{"formula": "SnGe₄C", "sg": "Cm", "xc": "r²SCAN", "average volume per atom [Å³ per atom]": 20.4}
{"formula": "AgZnInTe3", "sg": "Cm", "xc": "mBJ", "effective mass of electrons [m_0]": 0.14}
{"formula": "Co₇Ge", "sg": "Pmm2", "xc": "AM05", "computed energy gap [eV]": 0.00}
{"formula": "La₃Cu", "sg": "Cmcm", "xc": "r²SCAN", "lattice constant a [Å]": 3.840, "lattice constant b [Å]": 12.51, "lattice parameter c [Å]": 10.20, "mass per unit volume [g/cm³]": 6.510, "mean distance to the closest neighbouring atom [Å]": 3.035, "shortest Cu nearest-neighbor distance [Å]": 3.018}
{"formula": "LaAgS", "sg": "P4/nmm", "xc": "r²SCAN", "formation enthalpy [eV atom⁻¹]": -1.18}
{"formula": "Rb2CaCl2I2", "sg": "I4/mmm", "xc": "DD-r2SCANH", "computed energy gap [eV]": 6.72}
{"formula": "HfSn₂S₅Se", "sg": "Cm", "case": "at 0.5 GPa", "xc": "TASK", "remark": "doubtful", "direction-averaged hole mass mh (harmonic mean) [m_0]": 0.580}
{"formula": "Pt₂NiZn", "sg": "I4/mmm", "case": "no spin", "xc": "LDA", "remark": "doubtful: it includes the strain energy of another functional's geometry", "energy with respect to the ferromagnetically initialized state [meV per Ni atom]": -6.44}
{"formula": "Mo₄Se₆TeS", "sg": "P1", "xc": "r2SCAN+D3(BJ)", "average volume per atom [Å³ per atom]": 21.6}
{"formula": "Ti₆AlSn", "sg": "Pmm2", "xc": "PBEsol", "formation enthalpy [eV atom⁻¹]": -0.30}
{"formula": "Fe₄ZnGaN₂", "sg": "P-6m2", "xc": "r2SCAN+rVV10", "formation enthalpy [eV atom⁻¹]": 0.03}
{"formula": "TaWCo₄", "sg": "P-3m1", "xc": "EAM (force field)", "average volume per atom [Å³ per atom]": 12.9}